DFT results

At the rev-vdW-DF2//r2SCAN+rVV10 level, bis(tert-butylimido)bis(dimethylamido)molybdenum adsorbed on a full inhibitor layer of pyridine (bound by pyridine → C5H4N* + ½ H2; 4.6 per nm²) on clean Mo(110) (slab cell with a surface area of 1.54 nm²) (remark: not checked against measurements) shows a non-dissociative adsorption energy (negative if bound) of -0.65 eV. At the rev-vdW-DF2//r2SCAN+rVV10 level, (ethylcyclopentadienyl)(pyrrolyl)ruthenium adsorbed on a full inhibitor layer of acetic acid (bound by AcOH + OH* → C2H3O2* + H2O; 0.7 per nm²) on SiOCH, modeled as methylated amorphous SiO2 with 2.8 Si-CH3 and 1.4 OH per nm² (slab cell with a surface area of 1.45 nm²) (remark: not checked against measurements; one patch of a glass that a learned potential made; the slab may have a lower form) shows a non-dissociative adsorption energy (negative if bound) of -0.59 eV. According to r2SCAN+rVV10, (cyclopentadienyl)tris(dimethylamido)hafnium adsorbed on a full inhibitor layer of butanethiol (bound by BuSH → C4H9S* + ½ H2; 5.7 per nm²), less one molecule per cell, on clean Ru(0001) (slab cell with a surface area of 1.57 nm²) (remark: not checked against measurements) has a non-dissociative adsorption energy (negative if bound) of -0.74 eV. At the HSE06-D3(BJ)//r2SCAN+rVV10 level, RuO4 adsorbed on a full inhibitor layer of butylamine (bound by BuNH2 → C4H11N*; 1.7 per nm²), less one molecule per cell, on amorphous Si3N4 with 4.3 NH2 and 4.3 NH per nm² (1.16 nm² cell) (remark: not checked against measurements; a better pose may have been missed; one patch of a glass that a learned potential made; the adsorbed precursor is ionized, so this holds only at about one per cell; the slab has a lower form) shows a non-dissociative adsorption energy (negative if bound) of -0.79 eV. According to HSE06-D3(BJ)//r2SCAN+rVV10, tetrakis(dimethylamido)hafnium adsorbed on clean, unfunctionalized surface of amorphous HfO2 (slab cell with a surface area of 1.19 nm²) (remark: not checked against measurements; one patch of a glass that a learned potential made; the adsorbed molecule has a nearly broken bond) has a non-dissociative adsorption energy (negative if bound) of -4.06 eV. According to rev-vdW-DF2//r2SCAN+rVV10, 1,2-ethanedithiol adsorbed on clean Cu(111) (slab cell with a surface area of 0.88 nm²) (remark: this method missed its lab check on desorption) has a non-dissociative adsorption energy (negative if bound) of -0.94 eV. At the rev-vdW-DF2//r2SCAN+rVV10 level, tetrakis(dimethylamido)zirconium adsorbed on a full inhibitor layer of butanethiol (bound by BuSH → C4H9S* + ½ H2; 5.6 per nm²) on bare TiN(100) (1.78 nm² cell) (remark: not checked against measurements; the reference layer relaxed to a lower form) shows a non-dissociative adsorption energy (negative if bound) of -0.49 eV. According to optB88-vdW//r2SCAN+rVV10, bis(ethylbenzene)molybdenum adsorbed on a full inhibitor layer of (dimethylamino)trimethylsilane (bound by SiMe3(NMe2) + H* → SiC3H9* + C2H7N; 2.7 per nm²) on amorphous Al2O3 with 7.2 OH/nm² (slab cell with a surface area of 1.11 nm²) (remark: not checked against measurements; crowded by its periodic images; one patch of a glass that a learned potential made; the slab has a lower form) has a non-dissociative adsorption energy (negative if bound) of -1.16 eV. According to rev-vdW-DF2//r2SCAN+rVV10, MoCl5 adsorbed on a full inhibitor layer of acetic acid (bound by AcOH → C2H3O2* + ½ H2; 7.4 per nm²) on bare W(110) (1.48 nm² cell) (remark: not checked against measurements; the adsorbed precursor is ionized, so this holds only at about one per cell) has a non-dissociative adsorption energy (negative if bound) of -1.46 eV. At the rev-vdW-DF2//r2SCAN+rVV10 level, acetylacetone (enol) adsorbed on amorphous TiO2 with 4.1 OH/nm² (slab cell with a surface area of 1.46 nm²) (remark: not checked against measurements; one patch of a glass that a learned potential made) shows a non-dissociative adsorption energy (negative if bound) of -0.96 eV. According to r2SCAN+rVV10, H2O adsorbed on a full inhibitor layer of (dimethylamino)trimethylsilane (bound by SiMe3(NMe2) + H* → SiC3H9* + C2H7N; 3.0 per nm²) on hydroxylated monoclinic ZrO2(-111) with 4.5 bridging OH nm⁻² (slab cell with a surface area of 1.33 nm²) (remark: this method missed its lab check on layers' densities and losses) has a non-dissociative adsorption energy (negative if bound) of -0.89 eV.